Computed values

With LAK on r²SCAN geometries, we obtain for an O atom (bonded to 2 In, 1 Ga and 1 Zn; 3.81 Å from the defect) at interstitial H (charge -1; as a hydroxyl; nearest metals Ga at 2.4 Å, In at 2.5 Å, In at 2.6 Å, Ga at 2.9 Å and In at 3.1 Å) in a-InGaZnO (In:Ga:Zn = 3:1:1) (remark: such values missed their lab check; a learned potential made the glass; it may ionize in a larger cell; metals trap two of the electrons, and in HSE06 such forms are almost never as stable as charge +1; includes a lasting rearrangement of the glass) a quadrupole coupling C_Q of ¹⁷O of -2.03 MHz. Calculations on an Ga atom inserted into amorphous Cu50Zr50 (relaxed from the largest voids, mean over sites) with PBEsol on r²SCAN geometries (remark: not checked against measurements; a learned potential made the glass) yield a solution energy (against bulk Ga) of -0.56 eV. Calculations on a Cl atom (bonded to Si, and to Al of the surface; Cl-Si 2.09 Å, Cl-surface Al 2.38 Å) of intact adsorbed SiCl4 on AlN(0001) with 75% F coverage relative to the top-layer Al sites (coverage 1.00 per nm²) with r²SCAN+rVV10 (remark: the slab has an unscreened polarization field; at best metastable, as a reacted form is lower; a bond of the surface opens) yield a height above the adsorbate-free surface's top heavy atom of 0.5 Å. Calculations on an In atom (bonded to 6 O at 2.12 to 2.28 Å) in a-InGaZnO (In:Ga:Zn = 1:2:1) (defect-free, quenched sample 7) with r²SCAN with semicore states (remark: such values missed their lab check, which had only other elements; a learned potential made the glass) yield a quadrupole coupling C_Q of ¹¹⁵In of 169 MHz. With LDA, we obtain for ferroelectric orthorhombic (Pca2_1) HfO2 with 3.12% uncompensated oxygen vacancies (per O site) ((001) film at -2% biaxial strain, Hf32O62 cell, lowest unconstrained path found for polarization reversal in 32 formula units) (remark: not checked against measurements; a path that begins at a vacancy wasn't tried) a switching barrier of 33.7 meV per formula unit. Calculations on *MoCl4 → *MoCl3 + *Cl on NH*-precovered Mo(321), 12.6 NH* nm⁻² (1.11 nm² cell) with rev-vdW-DF2 (remark: this method missed its lab check on clean surfaces' barriers) yield an energy of the transition state less that on the clean surface, both relative to the gas of 2.14 eV. With HSE06 on r²SCAN+rVV10 geometries, we obtain for polar orthorhombic (Pca21) ZrO2 with Ba on 3.12% of the cation sites and W on 3.12% of the cation sites (stress-free, one quasi-random Zr30BaWO64 cell, uniform polarization reversal with oxygen crossing the cation planes, through Pbcm) (remark: not checked against measurements) a switching barrier of 149.4 meV per formula unit. Calculations on vacancy-mediated Zn diffusion in AlIr (space group No. 221) (on Al's site, paired with a vacancy of Al) with RPBE on r²SCAN geometries (remark: not checked against measurements; an upper bound; activation energies built on it missed their lab check) yield a migration barrier (in all three dimensions) of 2.14 eV and a top of the highest hop in which the guest moves (above the lowest guest-vacancy pair) of 1.77 eV. With ωB97M-V/SMD//B3LYP-D4 with no outer waters, we obtain for aqueous [Zr(C3H6NO3)(OH)3(H2O)] (distorted octahedral, singlet, ligand bound by 1 amine N and 1 carboxyl O, protonated at alcohol O; ligand, in any protonation state: L-serinate) a Wiberg bond order from Zr to the ligand's carboxyl O of 0.47, a Wiberg bond order from Zr to the ligand's amine N of 0.31, a lowest Wiberg bond order from Zr to hydroxide of 0.85, a highest Wiberg bond order from Zr to hydroxide of 0.86 and a Wiberg bond order from Zr to water of 0.29. Calculations on a complex of substitutional C on the Si site and substitutional Ti on the Si site (C_Si–Ti_Si) in β-Si3N4 (in its lowest form at each charge) with DD-r²SCAN (remark: not checked against measurements) yield a relaxation volume (charge -1, Fermi level at the valence band top) of 2.8 Å³ and a relaxation volume (charge -1, Fermi level at the conduction band bottom) of 0.6 Å³. With harmonic transition-state theory on RPBE//rev-vdW-DF2, we obtain for the reaction Si3H8* → SiH3SiH2* + SiH3* on Co/Si-terminated CoSi(100) precovered with 0.6 iPr-dad per nm² (1.56 nm² cell, iPr-dad: 1,4-diisopropyl-1,4-diazabutadiene) (remark: an adsorbate has partly split; an adsorbed state may be short-lived; it may split as it lands) a log10 of the forward rate constant in s⁻¹ (200 °C) of 7.9, a log10 of the forward rate constant in s⁻¹ (300 °C) of 8.8 and a log10 of the forward rate constant in s⁻¹ (400 °C) of 9.3. Calculations on an unsupported ultrathin film of rutile-phase GeO2 (P42/mnm) consisting of 6 cation planes parallel to (100) (2×2 cell, with 5 H2O taken up on each face per 51 Å² cell) with r²SCAN+rVV10 (remark: not checked against measurements; some molecules are loosely bound and turn easily; sensitive to the arrangement of H; the k-mesh can miss a band edge) yield an ionisation energy (mean of both faces) of 6.65 eV, an electron affinity (mean of both faces) of 3.71 eV and a computed band gap (counting any surface states) of 2.94 eV. Calculations on the band of the Si-O stretch of OH bonded to Si (mixed with the motion of the slab's own bonds; 2 modes per cell) at the reacting site after the step O-H* + Si(nPr)Cl3 → O-SiCl3* + C3H8 on alpha-cristobalite SiO2 (101) surface carrying 4.9 × 10¹⁴ single silanols/cm² (1.6 nm² cell) with rev-vdW-DF2 (remark: not checked against measurements; the product may have lower forms) yield an infrared intensity (per cell, field normal to the surface) of 21 km/mol. Calculations on substitutional Cu on the Bi site (Cu_Bi) in BiSbTe3 (space group No. 10) (an ordered alloy) with r²SCAN+rVV10 yield a Bader charge of the Cu atom (defect charge -2) of 0.21 e. With r²SCAN, we obtain for Y-doped wurtzite AlN with Y on 33.3% of cation sites ((0001) film at -1% biaxial strain, one quasi-random Al32Y16N48 cell, uniform polarization reversal through the layered hexagonal structure) (remark: the same calculation in r2SCAN+rVV10 missed its lab check; real films switch at far lower fields) an intrinsic coercive field from the path's steepest slope (forward) of 34.7 MV/cm and an intrinsic coercive field from the path's steepest slope (backward) of 35.1 MV/cm. Calculations on an O atom (bonded to 3 In; to 4 In without the defect; 3.32 Å from the defect) at interstitial H (charge -1; as a hydroxyl; nearest metals In at 2.5 Å, In at 2.5 Å, In at 2.8 Å, In at 3.0 Å and In at 3.3 Å) in amorphous indium gallium oxide with an atomic In:Ga ratio of 3:1 with HSE06 on r²SCAN geometries (remark: such values missed their lab check; a learned potential made the glass; it may ionize in a larger cell; metals trap two of the electrons, and in HSE06 such forms are almost never as stable as charge +1; includes a lasting rearrangement of the glass; the sign means little, as η is near 1) yield a quadrupole coupling C_Q of ¹⁷O of 3.11 MHz. With r²SCAN on HSE06 geometries, we obtain for substitutional Nb on the Zr site (Nb_Zr) in baddeleyite (ZrO2) (charge -1, spin 1, about C1 symmetry, nucleus: Nb with 7 O at 2.11 to 2.28 Å, part of the defect and with the most spin) (remark: transition-metal guests' couplings missed their lab check; the orbital term is left out, and may be large; in a test radical the isotropic part was over 25% off the all-electron value) an axial ⁹³Nb hyperfine coupling b (A∥ = a + 2b) of 22.4 MHz. With r²SCAN+rVV10, we obtain for the reaction Si-H + HBr → Si-Br + H2 of one molecule with one Si-H bond in amorphous Si:H at 10 at.% H concentration (cell composition H12Si108) (at one 1.49 Å bond picked for a low transition state, with the attacked Si bonded to H at 1.49, Si at 2.37, Si at 2.42 and Si at 2.48 Å, and the leaving H to 1 Si) (remark: not checked against measurements; a learned potential made the glass; some cells of the glass have a lower form) an energy of the molecule beside the bond before it reacts (relative to the free gas and the empty glass) of -0.11 eV. Calculations on a surface O atom (bonded to 2 Hf, and to Al of the adsorbate; 0.2 Å below the adsorbate-free surface's top heavy atom) beside the adsorbed product of the step O-H* + AlMe2Cl → O-AlMeCl* + CH4 on hydroxyl-covered monoclinic HfO2(001) with a bridging OH density of 7.6 × 10¹⁴ cm⁻² (coverage 0.95 per nm²) with HSE06 ΔSCF on r²SCAN+rVV10 geometries (remark: its lab check passed, but had no case like this; the product may have lower forms) yield a core-level O 1s binding energy (from the vacuum level of the adsorbate-free surface, calibrated to one measured line) of 535.71 eV and a core-level O 1s binding-energy shift (relative to the substrate's own line) of 0.40 eV. Calculations on the Cr–vacancy pair (Cr_Ni–v_Ni) in Ni (space group No. 225) (in the lowest form on its migration path) with RPBE (remark: a rival form or path lies close; this method missed its lab check) yield a lowest principal value of the elastic dipole (positive if it expands the crystal) of -3.7 eV, a middle principal value of the elastic dipole (positive if it expands the crystal) of -2.7 eV and a highest principal value of the elastic dipole (positive if it expands the crystal) of -2.3 eV. Calculations on F bound to the C vacancy in Ta2C (space group No. 164) (F next to 6 Ta, including the vacancy's formation, F taken from HF with release of H2, removed C referred to the pure element) with PBEsol on rescaled r²SCAN geometries (remark: not checked against measurements) yield a solution energy (without zero-point energy) of 4.22 eV and a solution energy (with zero-point energy from r2SCAN) of 4.15 eV. With TASK on r²SCAN+rVV10 geometries, we obtain for a shorted capacitor of polar (Pca21) HfO2 (001) between Ta-ended TaC(111) electrodes (8 cation planes thick, rock-salt TaC strained to fit the film, abrupt single-domain model, polarization counted from cubic fluorite) (remark: the same calculation in r2SCAN+rVV10 missed its lab check; includes any change in the interface's bonding) a change in the electron barrier on polarization switching (pointing away from the electrode minus toward it) of -0.85 eV. With PBEsol, we obtain for the band of the bend of OH bonded to Ga and In (mixed with the Ga-O stretch of OH bonded to Ga and In; the lower in wavenumber of 2 such; one mode per cell) at the reacting site after the step O-MoO2Cl* + H2O → O-MoO2(OH)* + HCl (earlier: MoO2Cl2 binds at O-H and loses Cl as HCl) on amorphous InGaZnO4 with 6.9 OH per nm² (1.2 nm² cell) (remark: not checked against measurements; one small patch, and a learned potential made the glass; the product may have lower forms; rough, from few k-points) an infrared intensity (per cell, summed over both in-plane directions) of 93 km/mol. With HSE06, we obtain for a complex of a missing Ga atom and an interstitial H atom (v_Ga–H_i) in zinc-blende GaAs (in its lowest form at each charge) a lowest principal value of the elastic dipole (positive if it expands the crystal) (charge -2, Fermi level at the valence band top) of -4.7 eV, a middle principal value of the elastic dipole (positive if it expands the crystal) (charge -2, Fermi level at the valence band top) of -2.9 eV and a highest principal value of the elastic dipole (positive if it expands the crystal) (charge -2, Fermi level at the valence band top) of -2.9 eV. With r²SCAN on r²SCAN+rVV10 geometries, we obtain for one NH3 molecule in amorphous As2Se3 (at one cell's lowest site, centred 1.93 Å from the nearest atom of the undisturbed glass, closest contact N to As 2.05 Å) (remark: not checked against measurements; a learned potential made the glass; bonds of the glass change) a solution energy (from the free gas, negative if bound) of -0.49 eV. With r²SCAN, we obtain for a Hf atom (bonded to 4 O at 1.97 to 2.20 Å and 1 C at 2.19 Å; bonded to the added C; 2.9 Å into the monoclinic HfO2(001) from the electrode's outer plane) at C on O's site (2.2 Å into the monoclinic HfO2(001) from the electrode's outer plane) in a stack of TaN(001)/monoclinic HfO2(001)/TaN(001) (remark: one small model of the interface; the stack has a lower, rebuilt form) a Bader charge of Hf (ground state) of 2.38 e and a gain of electrons on the atom with a core hole (in the bands within about 1 eV of the Fermi level) of 0.27. Calculations on an intermediate in the gas-phase formation of Nb(C2H5)I4 and Al(C2H5)2I from NbI5 and Al(C2H5)3 via ligand exchange (singlet, with both the old and the new bonds) with ωB97X-D3(BJ) yield a Nb-I distance (bond that the reaction breaks) of 2.84 Å, a Nb-I Mayer bond order (bond that the reaction breaks) of 0.79, a Al-C distance (bond that the reaction breaks) of 2.13 Å, a Al-C Mayer bond order (bond that the reaction breaks) of 0.51, a Nb-C distance (bond that the reaction forms) of 2.43 Å and a Nb-C Mayer bond order (bond that the reaction forms) of 0.61. Calculations on a complex of substitutional Al on the Ga site and a missing O atom (Al_Ga–v_O) in monoclinic Ga2O3 (on the Ga site with 6 O neighbours at a mean 2.00 Å and the O site with 3 Ga neighbours at a mean 1.87 Å, net spin 1 μB at charge +1 and 0 μB at charge 0, in a metastable form at charge +1) with r²SCAN (remark: one charge is never the lowest (negative U); the pair isn't bound at some charges; such barriers missed their lab check, and real ones can be far lower) yield a classical capture barrier from the configuration-coordinate curves (electron capture at charge +1) of 0.07 eV and a Marcus capture barrier (electron capture at charge +1) of 0.09 eV. With HSE06 (relaxed in HSE06), we obtain for O_i defect in amorphous Ga-Zn oxide, cation ratio Ga:Zn = 2:1 (mean over sites) (remark: a learned potential made the glass; not checked against measurements; a lower hop is often missed) a lowest single-hop barrier (charge -2, the spare oxide ion moves on) of 0.99 eV. With HSE06, we obtain for substitutional Fe on the Si site (Fe_Si) in zinc-blende Si0.5Ge0.5 (an ordered alloy, charge -2, spin 2, about Td symmetry, nucleus: Ge with 4 Si at 2.39 to 2.40 Å, 9.92 Å from the atom with the most spin, mean of 12 alike) a net spin on the atom (in its Voronoi cell) of 0.001 electrons, a net s spin on the atom (in its PAW sphere) of -0.001 electrons and a net p spin on the atom (in its PAW sphere) of 0.003 electrons. With r²SCAN, we obtain for an O atom (bonded to 2 Ga and 1 Zn; 2.47 Å from the defect) at interstitial H (charge -1; as a hydroxyl; nearest metals Zn at 2.2 Å, Ga at 2.5 Å, Zn at 2.5 Å, Zn at 2.7 Å and Ga at 3.0 Å) in amorphous Ga-Zn oxide (Ga:Zn = 1:1) (remark: not checked against measurements; a learned potential made the glass; metals trap two of the electrons; without the cell's charged background, about 0.2 eV higher per unit of positive charge; with the core hole its sign may differ) an initial-state O 1s binding-energy shift (relative to its element's mean in the defect-free film) of -0.06 eV and an initial-state O 1s binding-energy shift (relative to the same atom without the defect) of -0.12 eV. With PBEsol on rescaled r²SCAN geometries, we obtain for an interstitial I atom (I_i) in NiSi (space group No. 62) (another low site, I takes a site of Si and pushes that atom out, I next to 5 Ni and 4 Si, one Si atom moved from its own site to a site of Ni, host Ni displaced off the lattice sites, 0.26 Å from the nearest ideal Si site) (remark: not checked against measurements; the lowest interstitial has a host atom off its site, which may take a high barrier to reach; the small cell strains the interstitial, raising its energy) a relative energy (above r2SCAN's most stable site, which has I next to 5 Ni and 3 Si, one Si atom moved from its own site to a site of Ni, host Ni displaced off the lattice sites; without zero-point energy) of 0.14 eV.